Computed values

At the r²SCAN+U level, SrFeBP$_{2}$O$_{10}$H$_{2}$ in C2/c shows a m$_{e}$* (DOS) of 34 mₑ, a 300 K effective density of conduction-band states N$_{C}$ of 5e+21 cm⁻³, an energy offset of the next same-spin conduction band of 0.04 eV, a m$_{h}$ of 6.6 mₑ, a valence-band density-of-states effective mass of 8.5 mₑ and a valence band effective density of states N$_{v}$ at room temperature of 6.2e+20 cm⁻³.
According to r²SCAN, AgTbSe$_{2}$ in I4$_{1}$md has a m$_{e}$* (DOS) of 0.23 mₑ, a 300 K effective density of conduction-band states N$_{C}$ of 2.7e+18 cm⁻³, a spacing of the two lowest CBs of 0.24 eV, a m$_{h}$ of 0.49 mₑ, a valence-band density-of-states effective mass of 1.7 mₑ and a valence band effective density of states N$_{v}$ at room temperature of 5.4e+19 cm⁻³.
According to r²SCAN+rVV10, CeSe4Br6 in P-1 has a m$_{e}$* (DOS) of 10 mₑ, a 300 K effective density of conduction-band states N$_{C}$ of 8.4e+20 cm⁻³, a spacing of the two lowest CBs of 0.00 eV, a m$_{h}$ of 2.4 mₑ, a valence-band density-of-states effective mass of 5.1 mₑ and a valence band effective density of states N$_{v}$ at room temperature of 2.9e+20 cm⁻³.
According to r²SCAN+rVV10, CdYLiCl$_{6}$ in P$\bar{3}$1c has a m$_{e}$* (DOS) of 0.91 mₑ, a 300 K effective density of conduction-band states N$_{C}$ of 2.2e+19 cm⁻³, a spacing of the two lowest CBs of 0.02 eV, a m$_{h}$ of 3.4 mₑ, a valence-band density-of-states effective mass of 4.7 mₑ and a valence band effective density of states N$_{v}$ at room temperature of 2.6e+20 cm⁻³.
At the r²SCAN+U level, MgCr$_{3}$S$_{3}$O$_{24}$Se$_{3}$ in P1 shows a m$_{e}$* (DOS) of 4.1 mₑ, a 300 K effective density of conduction-band states N$_{C}$ of 2.1e+20 cm⁻³, an energy offset of the next same-spin conduction band of 2.37 eV, a separation between E$_{c}$↑ and E$_{c}$↓ of 2.45 eV, a m$_{h}$ of 20 mₑ and a valence-band density-of-states effective mass of 10 mₑ.
According to r²SCAN, Na5TbMo4O16 in I41/a has a m$_{e}$* (DOS) of 4.2 mₑ, a 300 K effective density of conduction-band states N$_{C}$ of 2.2e+20 cm⁻³, a spacing of the two lowest CBs of 0.02 eV, a m$_{h}$ of 12 mₑ, a valence-band density-of-states effective mass of 13 mₑ and a valence band effective density of states N$_{v}$ at room temperature of 1.1e+21 cm⁻³.
According to r²SCAN+rVV10, ZrSnS3 in Pnma has a m$_{e}$* (DOS) of 2.8 mₑ, a 300 K effective density of conduction-band states N$_{C}$ of 1.2e+20 cm⁻³, a spacing of the two lowest CBs of 0.00 eV, a m$_{h}$ of 0.83 mₑ, a valence-band density-of-states effective mass of 1.2 mₑ and a valence band effective density of states N$_{v}$ at room temperature of 3.5e+19 cm⁻³.
According to r²SCAN+rVV10, HgCd3Te4 in I-42m has a m$_{e}$* (DOS) of 0.067 mₑ, a 300 K effective density of conduction-band states N$_{C}$ of 4.3e+17 cm⁻³, a spacing of the two lowest CBs of 1.85 eV, a m$_{h}$ of 0.55 mₑ, a valence-band density-of-states effective mass of 1.5 mₑ and a valence band effective density of states N$_{v}$ at room temperature of 4.7e+19 cm⁻³.